- triclinic LiSrAl$_3$N$_4$ (No. 2), electron carriers: r2SCAN+SOC thermopower S with 1e+18 carriers/cm³ at 900 K -679 μV/K, thermopower S with 1e+19 carriers/cm³ at 900 K -481 μV/K, thermopower S with 1e+20 carriers/cm³ at 900 K -290 μV/K, thermopower S with 1e+21 carriers/cm³ at 900 K -114 μV/K
- LaAgPb (P63mc), electrons: r2SCAN+SOC (remark: The undoped crystal's own electrons and holes change the coefficient by 10 μV/K or more up to 10²¹ per cm³ at 300 K, up to 10²¹ at 600 K and up to 10²¹ at 900 K, and the second set's often at heavier doping and lower temperature too. Those values hang on the overlap, and on giving electrons and holes the same relaxation time. r2SCAN can close a real gap) thermopower S with 1e+18 carriers/cm³ at 900 K -36 μV/K, thermopower S with 1e+19 carriers/cm³ at 900 K -38 μV/K, thermopower S with 1e+20 carriers/cm³ at 900 K -53 μV/K, thermopower S with 1e+21 carriers/cm³ at 900 K -88 μV/K
- Y3SbO7 (Cmcm), electrons: r2SCAN+SOC thermopower S with 1e+18 carriers/cm³ at 900 K -570 μV/K, thermopower S with 1e+19 carriers/cm³ at 900 K -373 μV/K, thermopower S with 1e+20 carriers/cm³ at 900 K -187 μV/K, thermopower S with 1e+21 carriers/cm³ at 900 K -56 μV/K
- rhombohedral TlIO$_3$ (No. 160), electron carriers: r2SCAN+SOC thermopower S with 1e+18 carriers/cm³ at 900 K -562 μV/K, thermopower S with 1e+19 carriers/cm³ at 900 K -366 μV/K, thermopower S with 1e+20 carriers/cm³ at 900 K -183 μV/K, thermopower S with 1e+21 carriers/cm³ at 900 K -81 μV/K